Computed values

Fe2Al13 (#2) by DFT-r2SCAN -> maximum local spin magnetic moment μ_spin within a sphere 2.06 Bohr magnetons
FeV6Sb3O24 (#146) by r2SCAN+U -> number of electrons in occupied 3d states per Fe atom 5.5, mean energy of the filled iron 3d states measured from the valence band edge -5.40 eV, number of electrons in occupied 3d states per V atom 2.9, mean energy of the filled vanadium 3d states measured from the valence band edge -3.04 eV, number of electrons in occupied 5s states per Sb atom 0.6, mean energy of the filled antimony 5s states measured from the valence band edge -7.92 eV
CsTlI2Br6 (#2) by r2SCAN+rVV10 -> energy above the hull (EAH) 45 meV/atom, cohesion energy 2.15 eV/atom, theoretical density 4.57 g/cm^3, SOC-corrected formation energy -0.655 eV/atom
C13H8Cu2N2O5 (#15) by r2SCAN+rVV10 shifted to the HSE06 gap -> long-wavelength limit of the optical refractive index n_∞ 1.78, electronic contribution to the dielectric constant 3.17, n(589 nm) 1.83, optical birefringence (λ → ∞) 0.197, Δn(589 nm) 0.218, Abbe number (ν_d) 20
FeSbO2Br (#4) by r2SCAN+U+rVV10 shifted to the HSE06 gap -> n(589 nm) at 28° from the a axis 2.22, n(589 nm, E nearly ⊥ ac) 2.27, refractive index at 14° from [001] at a wavelength of 589 nm 2.36
Ti5Nb2Au (#139) by DFT-r2SCAN -> number of electrons in occupied 3d states per Ti atom 2.9, E_F-referenced center of mass of the occupied Ti 3d partial DOS -1.25 eV, number of electrons in occupied 4d states per Nb atom 4.6, E_F-referenced center of mass of the occupied Nb 4d partial DOS -1.47 eV, number of electrons in occupied 5d states per Au atom 9.4, E_F-referenced center of mass of the occupied Au 5d partial DOS -5.59 eV
Ca4LaGa5 (P4/mmm) by DFT-r2SCAN -> width of the energy range where the principal components of Re ε differ in sign 0.00 eV, mean interband ε″ (800–2500 nm) 26
K2TlUS4 (#10) by r2SCAN+rVV10 -> ΔE to next VB (same spin) 0.11 eV
Cs3Ca2CdF9 (#164) by DFT-r2SCAN -> EFG V_zz (Ca) 0.00 ×10²¹ V/m², EFG V_zz (Cd) 0.00 ×10²¹ V/m²
Ba2CeMoO6 (#87) by r2SCAN+U -> average Ba Bader charge 1.58 e, average Ce Bader charge 2.31 e, average Mo Bader charge 2.37 e, average O Bader charge -1.31 e
Co2VIn (P4/mmm) by DFT-r2SCAN -> imaginary dielectric function ε_2 (interband only) at 0.5 eV 24, imaginary dielectric function ε_2 (interband only) at 0.75 eV 21, imaginary dielectric function ε_2 (interband only) at 1 eV 31, imaginary dielectric function ε_2 (interband only) at 1.25 eV 22, imaginary dielectric function ε_2 (interband only) at 1.5 eV 25, imaginary dielectric function ε_2 (interband only) at 2 eV 28
FeInO2Cl2 (#25) by r2SCAN+U+rVV10 shifted to the HSE06 gap -> direct optical absorption onset E_onset at 1 μm⁻¹ 3.49 eV, computed E_onset − E_g 0.06 eV, direct optical absorption onset E_onset at 10 μm⁻¹ 3.70 eV, direct contribution to the absorption coefficient at 589 nm 0.00 per μm, theoretical maximum power conversion efficiency of a 0.5 μm thick solar cell from direct absorption 1.3 %
ScSe2 (C2/m) by DFT-r2SCAN -> electron m* at 19° relative to the a–b plane normal 0.31 m₀, electron effective mass along b 0.58 m₀, electron effective mass in a direction tilted 19 degrees from the a axis 1.2 m₀
Rb2CuCl2F2 (#71) by DFT-r2SCAN -> E_form -2.05 eV/atom
ScZrFe4 (#216) by DFT-r2SCAN -> EFG V_zz (Sc) 0.00 ×10²¹ V/m², EFG V_zz (Zr) 0.00 ×10²¹ V/m², EFG V_zz (Fe) -6.19 ×10²¹ V/m², EFG asymmetry parameter η at the Fe site 0.00
LaAu3Sn2 (#71) by DFT-r2SCAN -> La 5d partial density of states at the Fermi level per eV per La atom 0.58, La 4f partial density of states at the Fermi level per eV per La atom 0.057, Au 5d partial density of states at the Fermi level per eV per Au atom 0.076, Sn 5s partial density of states at the Fermi level per eV per Sn atom 0.041, Sn 5p partial density of states at the Fermi level per eV per Sn atom 0.38